DFT results

## (11-20) PdSrSb surface in P63/mmc, 11.2 Å film
DFT (PBEsol) results
density of states within about 0.4 eV of the Fermi level: 0.807 states/eV per atom

## Al2TaTi in P4/mmm, aluminum-site zinc, 1 in 16
r²SCAN+SOC results
density of states within about 0.4 eV of the Fermi level: 0.569 states/eV per atom

## Sc6Te3SeS2 in C2/m, neutral scandium-on-tellurium antisite (site 2 of 2), 36-atom cell
DFT (PBEsol) results
density of states within about 0.4 eV of the Fermi level: 0.614 states/eV per atom

## VWNb2S8 in Pmm2
DFT (r2SCAN) results
remark: doubtful: a missing or small moment may come from starting with too little spin, or none
density of states within about 0.4 eV of the Fermi level: 0.560 states/eV per atom

## Hf6PtSn in Pm-3, neutral Pt vacancy, 32-atom cell
hybrid DFT (HSE06) results
density of states within about 0.4 eV of the Fermi level: 0.727 states/eV per atom

## CuPd2Mg in P4/mmm
WC results
density of states within about 0.4 eV of the Fermi level: 0.275 states/eV per atom

## L12 FePd3 in Pm-3m, Rh substituting for Fe, 1 in 8
hybrid DFT (HSE06) results
density of states within about 0.4 eV of the Fermi level: 0.427 states/eV per atom
spin polarisation near the Fermi level: -42.31 %
largest spin moment on one atom: 3.808 μB

## FeNi3B2 in Fmm2
optB86b-vdW results
density of states within about 0.4 eV of the Fermi level: 0.808 states/eV per atom
spin polarisation near the Fermi level: -22.99 %
largest spin moment on one atom: 1.594 μB

## Ga2InZr2 in P4/mbm, neutral zirconium interstitial, 30-atom cell
DFT (PBEsol) results
density of states within about 0.4 eV of the Fermi level: 0.526 states/eV per atom

## Zr4NiPd3Bi4 in Fmm2
r²SCAN+D3(BJ) results
density of states within about 0.4 eV of the Fermi level: 0.678 states/eV per atom

## GaCu3Ca2 in P63/mmc, neutral missing gallium atom, 36-atom cell
DFT (PBEsol) results
density of states within about 0.4 eV of the Fermi level: 0.477 states/eV per atom

## Ta2Nb5 in C2/m
HSE12s results
density of states within about 0.4 eV of the Fermi level: 1.145 states/eV per atom

## ZnCuNiZr in F-43m
r²SCAN+rVV10 results
density of states within about 0.4 eV of the Fermi level: 0.649 states/eV per atom

## Sn2IrZr6 in P-62m
MVS results
density of states within about 0.4 eV of the Fermi level: 0.834 states/eV per atom

## La5Si3O in Fmmm, oxygen-site nitrogen, 1 in 4
DFT (r2SCAN) results
remark: doubtful: the cells may differ in a second way, such as a distortion that only some of them made, so their differences needn't come from the stated change
density of states within about 0.4 eV of the Fermi level: 0.744 states/eV per atom

## Rh3Pt in Pm-3m, neutral Rh vacancy, 32-atom cell
r²SCAN+SOC results
density of states within about 0.4 eV of the Fermi level: 1.405 states/eV per atom